Computed values

hybrid DFT (HSE06) run on MnCeRb2O4 (space group #10) finished: sizes of the largest moments within atomic spheres (Mn) = 4.33 μB
hybrid DFT (HSE06) run on KNa2IrO4 (space group I-4) finished: sizes of the largest moments within atomic spheres (Ir) = 0.69 μB, sizes of the largest moments within atomic spheres (O) = 0.22 μB
hybrid DFT (HSE06) run on Be2FeF6 (space group C2/c) finished: sizes of the largest moments within atomic spheres (Fe) = 3.46 μB
hybrid DFT (HSE06) run on CuP4O11 (space group P-1) finished: sizes of the largest moments within atomic spheres (Cu) = 0.83 μB